Simulation summary

Formula  System  Functional  Remark  Result
Si(111) covered by 1 ML H (one per top Si atom)  etch step (*Si)2SiF2 + H2O(g) → (*Si)SiF2(OH) + *SiH (H2O breaking the Si-Si back bond; once the site has reacted with 1 HF), 1.15 nm² cell  transition-state theory on RPBE//r2SCAN+rVV10  r2SCAN+rVV10 missed its lab check on barriers  log10 of the rate per empty site in s⁻¹ for gas-phase reactant at 1 Torr crossing the barrier at 25 °C -21.4; log10 of the rate per empty site in s⁻¹ for gas-phase reactant at 1 Torr crossing the barrier at 250 °C -11.3; log10 of the rate per empty site in s⁻¹ for gas-phase reactant at 1 Torr crossing the barrier at 600 °C -5.7
α-cristobalite SiO2(101) surface with 4.9 single silanols/nm²  etch step (*O)2(*S)SiF + HF(g) → (*O)2SiF2 + *SH (HF breaking the Si-S back bond; S in place of one of the site's O neighbours), 1.63 nm² cell  transition-state theory on HSE06-D3(BJ)//r2SCAN+rVV10 with a ωB97M-V cluster correction  r2SCAN+rVV10 missed its lab check on barriers; a higher saddle may lie on the way  log10 reaction rate (s⁻¹ per free site, from gas, 1 Torr, 250 °C) -7.7; log10 reaction rate (s⁻¹ per free site, from gas, 1 Torr, 600 °C) -3.6; log10 of the elementary-step rate constant in s⁻¹ from the adsorbed state at T = 25 °C -16.2; log10 of the elementary-step rate constant in s⁻¹ from the adsorbed state at T = 250 °C -3.8; log10 of the elementary-step rate constant in s⁻¹ from the adsorbed state at T = 600 °C 2.8